At the GGA-PBEsol level, SnSi3O8 in Cmmm shows a frequency of the lowest Γ-point optical mode (negative values denote imaginary frequencies) of 172.9 cm-1.

At the DFT-LDA level, a sheet of Al6Se5S (+0.5% biaxial strain in its plane) shows an E$_{vac}$ − E$_{VBM}$ of 5.98 eV.

According to GGA-PBE, HfZr$_{3}$S$_{8}$ in P1 (-1.6% [100] uniaxial strain) has a distance from Zr to its farthest first-shell neighbor of 2.713 angstrom and a mean ε$_{trans}$ of 0.330 %.

At the GGA-PBE level, wurtzite AlN in P63mc (+1% biaxial strain in the (10-10) plane) shows a unit-cell parameter c of 5.067 angstrom, a D$_{calc}$ of 3.157 g cm⁻³, an average nearest-neighbor distance of 1.906 angstrom, a shortest Al–neighbor distance in the first coordination shell of 1.906 angstrom, a distance from Al to its farthest first-shell neighbor of 1.926 angstrom and a strain component in the direction normal to (10$\bar{1}$0) of -0.588 %. In experiments on unstrained AlN (cph, P63mc), a = 3.11, c = 4.965 Å. In experiments on unstrained AlN (point group 6mm, P63mc), the density is 3.26 g/cm³.

At the GFN1-xTB (tight binding) level, GaAl2As3 in P3m1 shows an atomic volume of 22.4 Å3/atom.

At the GGA-PBE level, AlScSi$_{2}$O$_{7}$ in C2 shows a theoretical energy band gap of 4.55 eV.

At the GGA-PBEsol level, BaPbSn2O6 in Amm2 (-1% biaxial strain in the (001) plane) shows a strain energy of 2.628 meV per atom and a mean biaxial stress (tension positive) of -3.103 GPa.

According to GGA-PBEsol, SnTiO$_{2}$Se in Pmm2 (external pressure of 15 GPa) has a distance from Se to its farthest first-shell neighbor of 2.719 angstrom and a relative volume change of -17.70 %.

At the GGA-PBEsol level, Sc$_{3}$In$_{2}$N$_{5}$ in Immm shows an incompressibility of 199 GPa.

According to r²SCAN, Sn$_{2}$CGe in Pmn2$_{1}$ has a DOS near E$_{F}$ (about ±0.2 eV) of 0.071 states/eV per atom.

According to PET-OMat-S (machine-learned potential), V$_{4}$CN$_{3}$ in Pm$\bar{3}$m has a G$_{Hill}$ of 156.4 GPa, an E$_{VRH}$ of 400.2 GPa, an elastic constant C$_{11}$ of 586.3 GPa, an elastic constant C$_{12}$ of 160.8 GPa, an elastic constant C$_{44}$ of 127.1 GPa and a ν$_{VRH}$ of 0.280.

According to r²SCAN, B2 InY in Pm$\bar{3}$m (lattice fixed to that of MgY) has an average nearest-neighbor distance of 3.301 angstrom and a mean distance between the indium site and the 8 closest atoms of 3.301 angstrom.

According to r²SCAN, YIn$_{3}$ in Fm$\bar{3}$m (external pressure of 3 GPa) has a DOS near E$_{F}$ (about ±0.2 eV) of 0.658 states/eV per atom and a mean Fermi velocity ⟨v$_{F}$⟩ of 7.766 10⁵ m/s.

At the DFT-LDA level, Au$_{2}$In in P6$_{3}$/mmc (remark: doubtful: it includes the strain energy of another functional's geometry) shows an E$_{f}$ of -0.09 eV per atom.

At the DFT-LDA level, Nb2MnSi6 in C222 (+3% biaxial strain in the (001) plane) shows a magnetic moment of 0.09 μ_B/atom.

At the PET-OMat-S+D3(BJ) (machine-learned potential) level, SnGe$_{3}$O$_{8}$ in C2/m (+1% [001] uniaxial strain, lateral dimensions fixed) shows a strain energy of 0.898 meV per atom and a uniaxial normal stress (compression negative) of 2.769 GPa.